DFT results

Hf3TaNi4InSn3 [P-4m2] by r²SCAN -> volume 18 Å^3/atom
RaSiSe3 [Pnma], (001) surface by r²SCAN -> E_surf 0.3 J/m²